r2SCAN+rVV10 gives NaB15 (Imma) a cohesive energy (E$_{c}$) of 6.05 eV atom⁻¹.
r²SCAN gives K$_{2}$FeGe$_{3}$Se$_{8}$ (P2$_{1}$) a cohesive energy (E$_{c}$) of 3.39 eV atom⁻¹.
r²SCAN predicts that KOs$_{2}$O$_{6}$ (Fd$\bar{3}$m) has a cohesive energy (E$_{c}$) of 5.11 eV atom⁻¹.
r²SCAN gives BaCuSeF (P4/nmm) a cohesive energy (E$_{c}$) of 4.59 eV atom⁻¹.
r²SCAN gives Pb3(B3O7)(NO3) (Pnma) a cohesive energy (E$_{c}$) of 5.25 eV atom⁻¹.
r²SCAN gives B2 RhAl (Pm-3m) a cohesive energy (E$_{c}$) of 5.68 eV atom⁻¹.
r²SCAN predicts that Ba2In2Se5 (Pbca) has a cohesive energy (E$_{c}$) of 3.91 eV atom⁻¹.
r²SCAN predicts that Ni2ZrSn (Fm-3m) has a cohesive energy (E$_{c}$) of 5.06 eV atom⁻¹.
AFQMC predicts that AlOCl (Pmmn) (on the r2SCAN+rVV10 structure) has a cohesive energy (E$_{c}$) of 5.24 eV atom⁻¹.
r²SCAN gives alpha-Na2B4O7 (P-1) a cohesive energy (E$_{c}$) of 6.13 eV atom⁻¹.
diffusion Monte Carlo gives B$_{4}$C (Cm) (with r2SCAN cell and atomic positions) a cohesive energy (E$_{c}$) of 6.48 eV atom⁻¹. In experiments on B4C (R-3m), the cohesive energy is 3020 kJ/mol.
r2SCAN+rVV10 gives LaFeO$_{3}$ perovskite (Pnma) a cohesive energy (E$_{c}$) of 6.39 eV atom⁻¹.
r2SCAN+rVV10 predicts that CuSO4 (Pnma) has a cohesive energy (E$_{c}$) of 4.37 eV atom⁻¹. Measurements on it find a cohesive energy of 2385.2 kJ/mol (298.15 K, atomisation enthalpy at 298 K).
r2SCAN+rVV10 predicts that orthorhombic CaZrO$_{3}$ (Pnma) has a cohesive energy (E$_{c}$) of 7.00 eV atom⁻¹.
r²SCAN predicts that monoclinic double perovskite Sr$_{2}$YNbO$_{6}$ has a cohesive energy (E$_{c}$) of 6.51 eV atom⁻¹.
r²SCAN gives KB$_{3}$O$_{5}$ (P2$_{1}$/c) a cohesive energy (E$_{c}$) of 6.29 eV atom⁻¹.